Formula  Symmetry  System  Theory  Remark  Result
SrCaAg  C2/m  (110) surface, 16.1 Å film  HISS  -  computed Eg 0.00 eV
Al1 Co1 Ni1 Ru1(100) surface  #119  thickness t = 5.4 Å  r2SCAN meta-GGA  doubtful: it includes the strain energy of another functional's geometry  surface energy γ 2.33 J m⁻²
Ca1 Cl6 In2 Pb1  #146  neutral In interstitial, supercell size: 30 atoms  DFT (PBEsol)  doubtful: the moment doesn't fit the electron count, so bands are partly filled on this k-mesh  total spin moment per cell 0.556 μB; max. atomic spin moment ms 0.078 μB
La3Ir2  R-3  -  r2SCAN meta-GGA  -  density of electronic states g(E) within roughly 0.4 eV on either side of the Fermi level 0.779 states/eV per atom
Mo9 Ta3 W4  #221  -  PET-OMat-S (machine-learned potential)  -  average volume per atom 16.3 Å^3/atom
Ag1 Ga2 Sc2(010) surface  #12  thickness t = 6.3 Å  DFT-LDA  -  computed Eg 0.00 eV
H6 Li4 Os1  #167  -  SCAN  -  computed largest spacing between adjacent energy levels near the Fermi level 3.149 eV; computed HOMO-LUMO gap 3.149 eV
Mo1 Nb1 S6 Ti1  -  sheet  r2SCAN meta-GGA  -  average nearest-neighbor distance ⟨dNN⟩ 2.422 Å; height difference Δz between the highest and lowest atoms 3.051 Å; a-axis length 5.722 Å; average distance d_avg from Ti to the 6 nearest atoms 2.456 Å; average distance d_avg from Nb to the 6 nearest atoms 2.460 Å